monoclinic ordered In0.5Ga0.5AlSb0.5As2.5 in Cm, No. 8 by GGA-PBEsol → ΔHf -0.15 eV atom⁻¹
tetragonal LaMnSi in P4/nmm, No. 129 by GGA-PBEsol → ΔHf -0.51 eV atom⁻¹
orthorhombic Ta2NbGe6 in C222, No. 21 by SCAN (remark: doubtful: it includes the strain energy of another functional's geometry) → ΔHf -0.30 eV atom⁻¹
Al5N2P2As in R3m by SevenNet-0 (machine-learned potential) → ΔHf -0.60 eV atom⁻¹
orthorhombic ZnSe2O5 in Pbcn, No. 60 by PBE+D3(BJ) (remark: doubtful: it includes the strain energy of another functional's geometry) → ΔHf -0.97 eV atom⁻¹ [expt.: formation enthalpy -888.3 kJ/mol (single crystal, 298.15 K, solution calorimetry)]
monoclinic NbSnS4 in C2/m, No. 12, isolated sheet, 1L nanosheet by optB88-vdW (remark: doubtful: it includes the strain energy of another functional's geometry) → ΔHf -0.68 eV atom⁻¹
PtNi3Al4 in Cmmm by GGA-PBE (remark: doubtful: it includes the strain energy of another functional's geometry) → ΔHf -0.70 eV atom⁻¹
BiSbSTe2, isolated sheet by SCAN → ΔHf -0.17 eV atom⁻¹